DFT results

[DFT (r2SCAN)] Ca₂MgHg₄Ga₃ (P-4m2): density = 8.098 g/cm³, average nearest-neighbor distance = 2.800 angstrom, lattice parameter a = 4.423 angstrom, length of lattice vector c = 11.70 angstrom, d_avg (Hg site to first-shell neighbours) = 2.732 angstrom